According to PBEsol, a (0001) film of Co (about 15 Å thick) has a calculated band gap of 0.00 eV.
According to vdW-DF2, In2PdCa(001) surface (Cmcm) (7.7-Å-thick slab) has a calculated band gap of 0.00 eV.